{"compound": "V3GaO8", "space_group": "Cm", "system": "spins ferromagnetic", "method": "DFT-r2SCAN", "a [angstrom]": 11.95, "b lattice parameter [angstrom]": 3.681, "c [angstrom]": 6.420, "theoretical density [g cm⁻³]": 4.307, "average distance from each atom to its closest neighbor [angstrom]": 1.791, "conventional-cell β [deg]": 106.9}